cubic Ni4 Yb1 Zn1 (F-43m, cubic) was studied in HSEsol, where its highest spin magnetic moment among all atomic sites equals 0.481 μ_B.
Within TASK, trigonal Na1 P2 Rb1 Zn2 (P-3m1, trigonal) is found to have an electron band mass of 0.53 m₀.
Within SevenNet-0 (machine-learned potential), monoclinic Nb1 O6 Pb2 Y1 (C2/m, monoclinic) is found to have a minimum optical phonon frequency ω$_{min}$ at the Γ point (imaginary modes negative) of -52.24 cm⁻¹.
ScAu4In (Cmmm) (on the lattice of YAu4In) was studied in PBEsol, where its electron-phonon coupling strength λ equals 0.368 and its electron MFP at 300 K equals 8.311 nm.
monoclinic Ga4 N3 P1 (Pm, monoclinic) (in the unit cell of Al$_{4}$N$_{3}$P) was studied in PBEsol (remark: without LO-TO splitting), where its highest phonon wavenumber at q = 0 (without LO–TO splitting) equals 674 cm⁻¹.
Within PBEsol, tetragonal Ca1 Pt2 Y1 (P4/mmm, tetragonal) is found to have a heat of formation of -1.02 eV/atom.
NiAs-type magnesium selenide (P6$_{3}$/mmc, hexagonal) was studied in WC, where its volume equals 20.4 Å3/atom.
Within PBEsol, cubic Al3 Ga1 N4 (P-43m, cubic) is found to have a minimum optical phonon frequency ω$_{min}$ at the Γ point (imaginary modes negative) of 242.7 cm⁻¹, an average lattice thermal conductivity at 300 K of 116.8 W/m·K and a mean κ$_{lat}$ of the monoisotopic crystal at T = 300 K of 122.6 W/m·K.
orthorhombic Ge3 Pd4 Pt2 (Amm2, orthorhombic) was studied in HISS, where its DOS within ~0.4 eV of E$_{F}$ equals 0.158 states/eV per atom.
tetragonal Al2 As1 Sb1 (P-4m2, tetragonal) was studied in PBEsol, where its direction-averaged hole mass m$_{h}$ (harmonic mean) equals 0.188 m₀, its modulus of rigidity (Hill average) equals 33.17 GPa, its modulus of elasticity (Hill average) equals 84.37 GPa, its C$_{11}$ equals 112.5 GPa and its C$_{12}$ equals 26.24 GPa.
cubic Ge1 Si1 W2 (Fm-3m, cubic) was studied in PBEsol, where its heat of formation equals 0.21 eV/atom.
When GaSe (phase not stated) is measured, the density is 5.03 g/cm³ (298 K). Within r2SCAN+D3(BJ), GaSe (Fm-3m) is found to have a density of 6.148 g/cm3, a mean nearest-neighbour distance of 2.718 angstrom, a lattice parameter a of 5.436 angstrom and a minimum Ga–neighbor distance d$_{min}$ of 2.718 angstrom.
Within r2SCAN, triclinic Br4 S3 Se1 Zn4 (P1, triclinic) is found to have a heat of formation of -0.78 eV/atom.
tetragonal In2 N4 Sc1 Y1 (P4mm, tetragonal) was studied in LDA, where its theoretical energy gap equals 0.53 eV.
Within PBEsol, monoclinic Ni1 O6 Zn5 (C2/m, monoclinic) is found to have a Debye temperature Θ$_{D}$ from the average sound velocity of 497.3 K.
V5Si (Cmmm) (at 3 GPa) was studied in PBEsol, where its minimum optical phonon frequency ω$_{min}$ at the Γ point (imaginary modes negative) equals 139.8 cm⁻¹.